DFT results

Crystal, Space group, System, Theory, Formation energy [eV/atom]
Ag1 Au1 Pd4 Sn2, P4/mmm, "m/n superlattice, m = 1, n = 1", SCAN, -0.38